Formula  Space group  Case  Functional  Cell volume per atom [Å³ per atom]
RuIr2NbO8  Cmm2, #35  under uniaxial strain of +0.8% in the [001] direction  PBE  11.2
SrTi2SnO6  Fm-3m, #225  -  SevenNet-l3i5 (machine-learned potential)  12.3